DFT results

2H-BaNiO3 (space group P6_3/mmc), biaxially strained by +2% in the (0001) plane by HSE06 → computed E_gap 3.22 eV
Mg3Zn2Te5 (space group I-4m2) by PBE0 → computed E_gap 3.19 eV